hcp Re [P63/mmc], Re migration by the vacancy mechanism, path: the easiest by r²SCAN on a learned potential's paths => migration barrier 1.09 eV
CaSc2O4(001) surface [Pnma], O-terminated, with O and Ca beneath by r²SCAN => filled surface states above valence top 0.15 eV, tensile surface stress averaged over directions 0.1 N/m
ZnO2 [Pa-3], neutral v_Zn, Zn-rich chemical potentials by r²SCAN => unrelaxed formation energy 5.21 eV, change of net moment 0.0 μB
CaGe4O9(20-1) surface [C2], O-terminated, with Ge beneath, from the bulk band edges by r²SCAN => ionization potential 8.29 eV